Simulation summary

With r²SCAN, we obtain for NaLuW2O8 in Cmm2 (non-spin-polarized) a mean atomic volume of 12 Å^3/atom.